Computed values

At the optB88-vdW level, Ti$_8$AgPdZn$_2$ [I4/mmm] (remark: doubtful: it includes the strain energy of another functional's geometry) shows an E$_{mix}$ (ref. Ti$_4$AgZn and Ti$_4$PdZn, both P4/mmm) of 6.115 meV/atom.